At the r2SCAN+rVV10 level, cubic BN (110)/WSe2 (0001) shows a work of separation of 0.335 J/m², a minimum atom–atom distance between film and substrate of 3.26 Å and an interfacial dipole of -0.0456 eV.